Computed values

| Formula | Space group | Theory | Mass density [g/cm3] | Energy above the convex hull of competing phases [meV/atom] | experiment |
|---|---|---|---|---|---|
| UB2O6 | C2/c | r2SCAN+U | 5.01 | -40 | density 5.1 g/cm³ (calculated from X-ray cell, X-ray diffraction) |